[r²SCAN+rVV10] monoclinic (P21/c) HfO2 with Gd on 12.5% of the cation sites and compensating vacancies on 3.12% of the O sites, stress-free, one quasi-random Hf28Gd4O62 cell (remark: not checked against measurements): Hill bulk modulus = 189 GPa, Hill shear modulus = 92 GPa
[RPBE-D3//r²SCAN+rVV10] dicobalt hexacarbonyl tert-butylacetylene adsorbed on Ge(100)-(2×1), with one H on each dimer atom, coverage 0.78 per nm², intact (remark: not checked against measurements): adsorption energy (negative if bound) = -0.57 eV
[RPBE//r²SCAN+rVV10] Si0.5Ge0.5(100)(2×1) with one H per dimer atom, etch step (*Ge)2(*SiH)GeH + Cl2(g) → (*Ge)(*SiH)GeHCl + *GeCl (Cl2 breaking the Ge-Ge back bond), 1.22 nm² cell (remark: not checked against measurements; one random arrangement of the alloy): adsorption energy before reaction (negative if bound) = 0.07 eV, reaction energy (from the separated reactants to the product) = -1.04 eV
[r2SCAN] O_i near the a-HfO2/a-InGaZn4O7 interface, 3.3 Å into the amorphous InGaZn4O7 from interface 1, bonded to 1 O + 2 Zn at charge 0, bonded to 1 Hf + 3 Zn at charge -2 (remark: one site in one model; a metastable level in HSE06; the glass itself may hold the carrier; includes a wider rearrangement of the stack; the defect moves or rebonds away from this site; not converged with the cell's size; its depth differs with its charge; the same calculation in HSE06 missed its lab check): transition level above valence band of amorphous InGaZn4O7 (-1/-2) = 0.48 eV
[r2SCAN] Si (Fd-3m, #227), tin replacing silicon at the Shockley partial of 90° character, Burgers vector 1/6⟨112⟩, line along ⟨110⟩, glide plane (111), core structure: glide set, with the double-period reconstruction, one defect per 15.4 Å of line: distance from Sn to its nearest atom (at the core, charge 0) = 2.56 Å, Löwdin charge of Sn (at the core, charge 0) = 0.17 e, distance of its best site from the core's centre (charge 0) = 4.1 Å, excess Voronoi volume of its best site in the clean core (charge 0) = 6.6 %
[rev-vdW-DF2 on r²SCAN+rVV10 geometries] hydrogenated amorphous silicon carbonitride (SiCN:H) with 21% H (modelled as Si46N32C26H28), reaction Si-H + HF → Si-F + H2 of one molecule with one Si-H bond, lowest found in a search over such bonds (remark: barely checked against measurements; the glass is a bond-switching model; this glass's gap and easiest reactions may be those of defects; probably about 0.2 eV too low, to judge by coupled cluster on molecules; a higher saddle may lie on the way): transition-state energy (relative to the free gas and the empty glass) = 0.34 eV
[ωB97M-V//ωB97X-D3(BJ)] MnI2 → MnI + I (gas phase) (remark: not checked against measurements): bond dissociation energy at 0 K = 3.27 eV
[LAK on r²SCAN geometries] a-InGaZnO4 at a low density of 5.24 g/cm³, O atom (neighbours Zn at 1.95 Å (which has 4 O), Ga at 1.96 Å (4 O), In at 2.11 Å (5 O), In at 2.26 Å (6 O); 2.46 Å from the defect) at interstitial H (charge -1; as H on metal; nearest metals Ga at 1.6 Å, Ga at 1.8 Å, Ga at 2.6 Å, Zn at 2.7 Å and Zn at 3.4 Å) (remark: such values missed their lab check; a learned potential made the glass; usually not the lowest form at this charge): quadrupole coupling C_Q of ¹⁷O = 3.16 MHz, field-gradient asymmetry η = 0.25
[ωB97M-V/C-PCM//B3LYP-D4] Ge-H bond cleavage in Ge(SiH3)3-H (SiGe cluster model) by aqueous HF, 3 further explicit waters, etchant at 1 mol/L, direct path with no adduct (remark: this method missed its lab check; ωB97M-V's barriers for Ge and SiGe are far above those from measured etch rates): Gibbs energy barrier at 25 °C (largest rise from the reactants or any minimum reached first) = 166.5 kJ/mol, log10 of the Eyring rate per bond in s⁻¹ (25 °C, 1 mol/L of etchant) = -16.4
[r²SCAN on r²SCAN+rVV10 geometries] α-cristobalite SiO2(101) with a surface Si–CH3 density of 4.9 nm⁻², F atom (in ClF, which has no bond to the surface; bonded to Cl) of reacted ClF3 (split into ClF (with no bond to the surface), CH3F (with CH3 from the slab, with no bond to the surface) and F (on Si)), coverage 0.61 per nm² (remark: other products may be lower; less sure, as electrons probably drifted into a level that the hole pulls down): Bader charge of F (with the core hole, counting its charge) = 0.14 e, adsorbate's gain of Bader electrons with the core hole (which overstates the charge transfer) = 0.24
[harmonic transition-state theory on r²SCAN+rVV10//rev-vdW-DF2] *AlH3Br → *AlH3 + *Br over W(110) (remark: the same calculation in rev-vdW-DF2 missed its lab check on barriers): log10 of the forward rate constant in s⁻¹ (200 °C) = 6.1, log10 of the forward rate constant in s⁻¹ (300 °C) = 7.1, log10 of the forward rate constant in s⁻¹ (400 °C) = 7.8, log10 of the backward rate constant in s⁻¹ (300 °C, per site at unit coverages) = 4.5
[RPBE//rev-vdW-DF2] reaction Ru(C2H5)Cp(CO)2* → Ru(C2H5)Cp(CO)* + CO* on Ru(10-11) (remark: the saddle is mainly another motion than the bond's breaking): activation barrier from the adsorbed reactant = 0.13 eV, energy of the transition state relative to the gas-phase reactant = -0.55 eV
[rev-vdW-DF2] *SiF(CH3)2 → *Si(CH3)2 + *F over Ir(111) (remark: this method missed its lab check): activation barrier from the adsorbed reactant = 1.26 eV
[RPBE on rescaled rev-vdW-DF2 geometries] single Sn impurity on a subsurface Ni site 4.0 Å deep in ferromagnetic Ni(111) (remark: the same calculation in rev-vdW-DF2 missed its lab check on pure metals): substitution energy (Sn taken from solid α-Sn, Ni returned to ferromagnetic solid Ni) = 0.05 eV
[r²SCAN+rVV10] (-201)-oriented freestanding β-Ga2O3 (C2/m) film 4 cation layers thick, indexed on a 12.2 × 3.0 × 5.8 Å cell, bare (remark: not checked against measurements; the film left that phase as it relaxed, and what it became depends on the search): mean bond length of O bound to 3 cations (at the surface) = 1.89 Å, mean Bader charge of O bound to 3 cations (at the surface) = -1.26 e, mean bond length of O bound to 4 cations (at the surface) = 2.04 Å, mean Bader charge of O bound to 4 cations (at the surface) = -1.32 e
[RPBE//rev-vdW-DF2] *SiH2Br2 → *SiHBr2 + *H over Mo(321) (remark: the path may rise further; it probably has a faster way to split; only an estimate, as no saddle converged; a reactant or product has no intact minimum): activation barrier from the adsorbed reactant = 0.22 eV, energy of the transition state relative to the gas-phase reactant = 0.19 eV